DFT results

When SrHg2Tl (Fm-3m) (wavelength: 532, thickness: 10) is calculated with PBEsol, for the best-conducting or the mean polarisation, the lowest plasmon energy ħω_p (highest-conductivity or averaged polarization) is 6.78 eV. We ran r²SCAN, for the best-conducting or the mean polarisation on Na2RhSb (F-43m, #216) and found that its lowest plasmon energy ħω_p (highest-conductivity or averaged polarization) is 2.47 eV. We ran r²SCAN, for the best-conducting or the mean polarisation on BaAuGe (P63/mmc, #194) and found that its lowest plasmon energy ħω_p (highest-conductivity or averaged polarization) is 2.92 eV. We ran PBEsol, for the best-conducting or the mean polarisation on KThSe4 (Cmmm, #65) (wavelength: 633, thickness: 10) and found that its lowest plasmon energy ħω_p (highest-conductivity or averaged polarization) is 13.36 eV and its photon energy at which the interband ε2 reaches 1 for the best-conducting or the mean polarization is 1.38 eV. We ran r²SCAN, for the best-conducting or the mean polarisation on ScRh4PtP (P4/mmm) and found that its lowest plasmon energy ħω_p (highest-conductivity or averaged polarization) is 20.76 eV. When Li2Mg2In (R-3m, #166) is calculated with r²SCAN, for the best-conducting or the mean polarisation, the lowest plasmon energy ħω_p (highest-conductivity or averaged polarization) is 10.94 eV. We ran r²SCAN, for the best-conducting or the mean polarisation on Pt3In4 (P4/mmm) and found that its lowest plasmon energy ħω_p (highest-conductivity or averaged polarization) is 12.17 eV. When Ag2Ta3TeS6 (Amm2, #38) is calculated with r²SCAN, for the best-conducting or the mean polarisation, the lowest plasmon energy ħω_p (highest-conductivity or averaged polarization) is 0.82 eV.